Crystal; Symmetry; System; Method; Remark; Defect formation energy of the 0 charge state for E_F at the valence band edge [eV]; Defect formation energy of the -1 charge state for E_F at the valence band edge [eV]; Defect formation energy of the -2 charge state for E_F at the valence band edge [eV]
Al7BN8; Cm; sodium on the boron site, in the growth that favours it most; r²SCAN with HSE06 band edges; further charges may be stable; 1.91; 3.28; 5.00